DFT results

YNi2CuGa4 [R-3m] was studied in r2SCAN, where its wavelength (dip in reflectance) equals 570 nm and its reflectance (dip in reflectance) equals 42 %. Within r2SCAN, Y5Ga2Ge [I4/mcm] is found to have a wavelength (dip in reflectance) of 410 nm and a reflectance (dip in reflectance) of 34 %. Within r2SCAN, YBi2F11 [Ibam] is found to have a wavelength (dip in reflectance) of 610 nm and a reflectance (dip in reflectance) of 3 %. YFe4In [F-43m] was studied in r2SCAN, where its wavelength (dip in reflectance) equals 700 nm and its reflectance (dip in reflectance) equals 48 %. Sc3SnO [P4/mbm] was studied in r2SCAN, where its wavelength (dip in reflectance) equals 520 nm and its reflectance (dip in reflectance) equals 35 %. bct elemental tin [I4/mmm] was studied in r2SCAN, where its wavelength (dip in reflectance) equals 490 nm and its reflectance (dip in reflectance) equals 83 %. Within r2SCAN+rVV10, La5BiSe4 [Immm] is found to have a wavelength (dip in reflectance) of 670 nm and a reflectance (dip in reflectance) of 19 %. Within r2SCAN, Y6SiSe5 [C2/m] is found to have a wavelength (dip in reflectance) of 620 nm and a reflectance (dip in reflectance) of 12 %.